Calculated properties

compound	symmetry	system	theory	remark	result
TiCu8	I4/mmm	-	HSE06	-	density of states N(E) averaged over approximately EF ± 0.2 eV 0.486 states/eV per atom
HfTi3Zn4	P4/mmm	neutral Hf-on-Ti antisite (site 1 of 2), 32-atom cell, from the pure elements	SevenNet-l3i5+D3(BJ) (machine-learned potential)	-	formation energy E_f 0.10 eV
Rh2InP	Pmmn	-	PET-OMAD-S (machine-learned potential)	without LO-TO splitting	highest-frequency Γ mode without LO–TO splitting 409 cm⁻¹
MgZn5Se4Te2	P31m	-	HSE06	-	computed energy band gap 2.23 eV
CaMgIn (100) surface	P4/nmm	13.4 Å film	r2SCAN	-	⟨dNN⟩ 3.080 Å; distance between the top and bottom atomic planes of the slab 11.01 Å; shortest interatomic contact 2.973 Å
Ba2CuWO6	I4/mmm	neutral O vacancy (V_O) (6-fold site), 30-atom cell	HISS	-	computed E_LUMO − E_HOMO 0.000 eV; net spin magnetisation per cell 1 μB; largest single-site spin moment (m_max) 0.386 μB
SrZn4Si3	P4/mmm	Ba replacing Sr (Ba_Sr), 1 in 4	r2SCAN-L	-	density of states N(E) averaged over approximately EF ± 0.4 eV 0.219 states/eV per atom
Ni3ZnSi2	P6/mmm	Pd replacing Ni (Pd_Ni), 1 in 18	SevenNet-0 (machine-learned potential)	-	substitution energy E_sub -0.13 eV